Calculated properties

DFT (PBEsol) gives LaPb2TaO6 (space group #12) (+3% biaxial strain parallel to (001), zero out-of-plane strain) a mean distance to the nearest neighbour of 2.155 Å, a shortest distance from O to its first shell of neighbours of 1.984 Å and a longest distance from O to its first shell of neighbours of 2.044 Å.

PET-OMat-S (machine-learned potential) predicts that MnFe2CoB2 (space group #8) has a bulk modulus of 181 GPa.